Ag2HgGeTeSSe2 (P1) by SG4 → formation energy -0.12 eV/atom